Simulation summary

formula	symmetry	system	functional	remark	result
bixbyite In2O3	Ia-3	Zn dopant on an In site, charge state +1, S = 1, In site with 6 O neighbors at 2.19 Å on average, approximate C2 symmetry	r2SCAN on HSE06 geometries	a lower, rearranged state exists	integrated spin density summed over all In sites -0.05 electrons; integrated spin density summed over all O sites 2.03 electrons; integrated spin density summed over all Zn sites 0.02 electrons
ZB InP	-	interstitial P, q = 0, S = 1/2, approximate Cs symmetry	PBEsol on HSE06 geometries	-	integrated spin density summed over all In sites 0.13 electrons; integrated spin density summed over all P sites 0.87 electrons
diamond cubic Si	-	In-vacancy complex, -1 charge state, S = 1, nearly D3d	HSE06 hybrid DFT	-	integrated spin density summed over all In sites -0.02 electrons; integrated spin density summed over all Si sites 2.02 electrons